Computed values

r2SCAN+rVV10 gives the etch step (*Si)2(*SiF)Si• + HBr(g) → (*Si)2(*SiF)SiBr + H(g) (the dangling bond taking Br from HBr) on silicon (100)-(2×1) with a single fluorine on each dimer atom (A = 1.18 nm² per surface cell) a length of the Si–Br bond formed in the reaction, in the product geometry of 2.22 Å.